compound, space group, system, theory, lowest optical phonon at the zone centre (negative if imaginary) [cm⁻¹]
ScCo4Zn, F-43m, +1.5% uniaxial strain along [111], PET-OMat-S (machine-learned potential), 119.0